First-principles data

Compound, Symmetry, Case, Theory, Remark, Result
pristine (110) facet of Nb, -, "ordered monolayer of the carboxylic acid C9H18O2 (R-COOH → RCOO* + ½ H2, R = octyl), 4.34 molecules per nm², 1 per cell", rev-vdW-DF2, "this kind of calculation missed its lab check; such changes were mostly too negative; a carboxylate has bent over, and binds through its carbon too", work function shift relative to the uncoated surface -1.23 eV
CoSi₂, "Fm3̄m, No. 225", "gallium impurity atoms dissolved, rich limits set by the pure elements or spontaneous vacancies, ignoring other compounds", RPBE on r2SCAN geometries, "not checked against measurements; a lower, disordered structure isn't counted; this route is in doubt", "activation energy for interstitial diffusion at equilibrium under Co-rich conditions, referenced to the most stable site 4.27 eV; activation energy for interstitial diffusion at equilibrium under Si-rich conditions, referenced to the most stable site 3.65 eV"
amorphous In-Ga oxide (In:Ga = 1:1), -, "O atom (bonded to 2 In and 1 Ga at 1.80 to 2.18 Å), defect-free, quenched sample 5", HSE06 on r2SCAN geometries, such values missed their lab check; a learned potential made the glass, C_Q (e²qQ/h) of ¹⁷O 4.70 MHz
the reaction H2* → 2 H* on Al/Ni-terminated NiAl(110) precovered with 14.9 H per nm², -, 0.94 nm² cell, optB88-vdW//rev-vdW-DF2, "the same calculation in rev-vdW-DF2 missed its lab check on clean surfaces' barriers; the layer rearranges into a higher form than its reference, and a lower one may exist; DFT didn't follow the whole path", reverse activation barrier from the separately adsorbed products 0.50 eV
fluorinated (110)-oriented rutile SnO₂ with a surface fluorine concentration of 9.3 atoms nm⁻², -, "reaction Sn* + 4 F* + H(Me2amd)(g) → Sn vacancy + SnF3(Me2amd)(g) + HF(g) (Me2amd = N,N'-dimethylacetamidinate) at a top Sn atom (originally bonded to 5 O and 1 F), 1.29 nm² cell", ωB97M-V//r2SCAN+rVV10, r2SCAN+rVV10 missed its lab check on which materials etch; sensitive to the slab's thickness, total reaction energy per atom removed 5.34 eV
pristine Ge(100) in the p(2×2) asymmetric-dimer structure, -, "band of the N-C stretch of CH2 bonded to C and N (2 modes per cell) at the reacting site after the step Hf(NEtMe)4 → Hf(NEtMe)3* + NEtMe*, 1.3 nm² cell", DFT (PBEsol), another conformer than in r2SCAN+rVV10; the product may have lower forms, average length of the bonds undergoing the stretching vibration 1.484 Å
WF₆ on clean IrO₂(110), -, "coverage 0.83 per nm², intact", r2SCAN+rVV10, "partly dissociated, with a bond stretched by over 18%; the thin slab distorts", "slab deformation energy 0.40 eV; E_def(adsorbate) 3.76 eV; interaction energy (E_int) of the distorted fragments, adsorbate and surface -6.09 eV; E_c^nl contribution to E_ads -0.48 eV"
a-InGaZnO (In:Ga:Zn = 1:3:2), -, "O atom (bonded to 3 Ga; 3.04 Å from the defect) at an O vacancy (charge +2; the missing O was bonded to 3 Ga; nearest metals Ga at 1.9 Å, Ga at 2.1 Å, Ga at 2.4 Å, Ga at 3.3 Å and Ga at 3.3 Å)", DFT (r2SCAN), such values missed their lab check; a learned potential made the glass; includes a lasting rearrangement of the glass, C_Q (e²qQ/h) of ¹⁷O 4.76 MHz; asymmetry parameter of the nuclear quadrupole interaction 0.57
IrAl, "Pm3̄m, No. 221", 0.2 at.% excess Al, PBEsol + transition-state theory with r2SCAN vibrations, the same calculation in r2SCAN missed its lab check on diffusion in compounds; pairs of vacancies form at almost no cost in this crystal; a lower path may exist, "diffusion activation energy Q of Al for net transport, not tracer diffusion, at 300 °C 2.66 eV; log₁₀ of the Al diffusivity for net mass transport (not the tracer diffusivity) in cm²/s at 100 °C -38.6; log₁₀ of the Al diffusivity for net mass transport (not the tracer diffusivity) in cm²/s at 300 °C -26.1; log₁₀ of the Al diffusivity for net mass transport (not the tracer diffusivity) in cm²/s at 400 °C -22.6; diffusion prefactor D_0 for net transport of aluminum, not tracer 0.002 cm²/s"
OH adsorbed on the Si-terminated Mo₃Si(110) surface precovered with 17.7 Si atoms/nm², -, 1.35 nm² cell, rev-vdW-DF2, this method missed its lab check on clean surfaces; the search may have missed a lower arrangement of the layer, ΔE_f [H₂O(g)/H₂(g) reference] -1.11 eV; weakening of adsorption relative to the clean surface (positive if weaker) -0.32 eV
pristine cobalt (0001) substrate, -, "C atom (bonded to 3 H and Ga, and to Co of the surface) of intact adsorbed GaMe3, coverage 1.19 per nm²", r2SCAN ΔSCF on r2SCAN+rVV10 geometries, "not checked against measurements; at best metastable, as a reacted form is lower", "C 1s CLS (ref.: C bonded to 3 H and Ga in GaMe3 gas, WF of adsorbate-free surface added) -1.59 eV; initial-state part of the C 1s shift (relative to C bonded to 3 H and Ga in gaseous GaMe3, after adding the adsorbate-free surface's work function) 1.33 eV; final-state (screening) part of the C 1s shift (relative to C bonded to 3 H and Ga in gaseous GaMe3, after adding the adsorbate-free surface's work function) -2.92 eV"
Mo(C₆H₆)(CO)₃* → Mo(CO)₃* + C₆H₆* on NH/Mo(110) (NH precoverage = 9.1 nm⁻²), -, 1.75 nm² cell, optB88-vdW//rev-vdW-DF2, "the same calculation in rev-vdW-DF2 missed its lab check on clean surfaces' barriers; counts from the reactant's rearranged layer; the top may be too high, as its layer is in a higher form than the reactant's; only an estimate, as no saddle converged", transition-state energy relative to the gas-phase reactant -1.42 eV
HfZrO4, Pc, "Al on Zr's site next to W on Hf's site, polar orthorhombic phase, Hf and Zr in alternate (001) planes, charge -2, spin 3/2, about C1 symmetry, nucleus: Zr with 7 O at 2.02 to 2.41 Å, 3.06 Å from the atom with the most spin", PBEsol on HSE06 geometries, hardly checked against measurements for such a metal; the isotropic part is numerically unsure by about 3 MHz; the isotropic part lacks core polarization, ⁹¹Zr isotropic hyperfine coupling constant 5.44 MHz
hydrolytic Si–N scission mediated by aqueous NH₃ in a Si(NH₂)₂(OH)-N(SiH₃)₂ cluster representing silicon nitride, -, "3 further explicit waters, etchant at 1 mol/L, an alternative to the lowest path found, associative path", r2SCAN-D4/SMD//B3LYP-D4, this method missed its lab check; ωB97M-V's Si-N barriers are far below those from measured etch rates, Gibbs free energy of activation ΔG‡ at 25 °C for the greatest climb from the reactants or any previously reached minimum 80.2 kJ/mol
"heavily B-doped diamond (Fd-3m, doping concentration 1.4 × 10²¹ cm⁻³, 0.781% of C lattice sites)", -, "periodic array of neutral dopants, at the undoped r2SCAN lattice, no spin-orbit coupling", DFT (r2SCAN), not checked against measurements, band velocity renormalization v/v_undoped at the Fermi surface (corrected for Brillouin-zone folding) 0.96; spectral weight of the unfolded band at the Fermi surface 90 %; proportion of the band's wavefunction weight on B sites at E = E_F 3.8 %; replaced-atom character of the undoped band at the Fermi surface 0.8 %
ferroelectric o-phase (Pca21) Hf₀.₅Zr₀.₅O₂ (001) layer between two grounded Ta-terminated TaN (111) contacts, -, "8 cation planes thick, ordered alloy, rock-salt TaN strained to fit the film, abrupt single-domain model, polarization counted from cubic fluorite, with 1 O added for each outermost cation at its top interface, polarized toward the top interface, planes counted from the interface that the polarization points away from", r2SCAN+rVV10, not checked against measurements; an electrode reconstructed, g(E_F) for cation layer 1 0.32 per eV per cation; g(E_F) for cation layer 2 0.016 per eV per cation; g(E_F) for cation layer 3 0.0018 per eV per cation; g(E_F) for cation layer 4 0.00020 per eV per cation; g(E_F) for cation layer 5 0.00016 per eV per cation; g(E_F) for cation layer 6 0.0014 per eV per cation